Crystal, Symmetry, Case, Theory, Remark, Result
ZrPtGe2, Pmn21, "(010) surface, 6.2 Å film", r2SCAN+SOC, -, "near-Fermi-level density of states (DOS, window half-width ≈ 0.2 eV) 0.528 states/eV per atom"
TiPBr, Pmmn, "sheet, 1 layer", LDA, doubtful, "near-Fermi-level density of states (DOS, window half-width ≈ 0.2 eV) 0.185 states/eV per atom"
monoclinic Ni5Pd, P2/m, -, r²SCAN, -, "near-Fermi-level density of states (DOS, window half-width ≈ 0.2 eV) 1.240 states/eV per atom; spin polarization near the Fermi level -76.79 %; maximum spin magnetic moment on a single atom 0.791 μ_B"
hexagonal Co3Nb, P63/mmc, -, LDA, -, "near-Fermi-level density of states (DOS, window half-width ≈ 0.2 eV) 1.037 states/eV per atom"
rhombohedral AuIn4Pt, R-3m, -, r²SCAN, -, "near-Fermi-level density of states (DOS, window half-width ≈ 0.2 eV) 0.350 states/eV per atom"
TaNbSi, -, "(11-20) film, about 8 Å thick, with C for the outermost Si", PBE, -, "near-Fermi-level density of states (DOS, window half-width ≈ 0.2 eV) 0.832 states/eV per atom"
bcc In, -, -, r2SCAN+rVV10, -, "near-Fermi-level density of states (DOS, window half-width ≈ 0.2 eV) 0.450 states/eV per atom; average band velocity magnitude at EF 15.82 10⁵ m/s"
rhombohedral GaInTe2 (11-20), R-3m, film thickness 8.5 Å, PBEsol, -, "near-Fermi-level density of states (DOS, window half-width ≈ 0.2 eV) 0.373 states/eV per atom"
AgCuAl, Imm2, "(100) surface, 7.6 Å film", r2SCAN+rVV10, -, "near-Fermi-level density of states (DOS, window half-width ≈ 0.2 eV) 0.243 states/eV per atom"
orthorhombic FeMnNi (110), Pmmm, film thickness 6.0 Å, PBEsol, doubtful, "near-Fermi-level density of states (DOS, window half-width ≈ 0.2 eV) 1.060 states/eV per atom; spin polarization near the Fermi level -19.75 %; maximum spin magnetic moment on a single atom 2.767 μ_B"
BFe, -, "thin film exposing the (001) face, around 7 angstroms thick, outermost boron swapped out for phosphorus", PBE, -, "near-Fermi-level density of states (DOS, window half-width ≈ 0.2 eV) 0.688 states/eV per atom; spin polarization near the Fermi level -33.31 %; maximum spin magnetic moment on a single atom 1.533 μ_B"
tetragonal AgTi (110), P4/nmm, film thickness 6.0 Å, r²SCAN, -, "near-Fermi-level density of states (DOS, window half-width ≈ 0.2 eV) 1.112 states/eV per atom"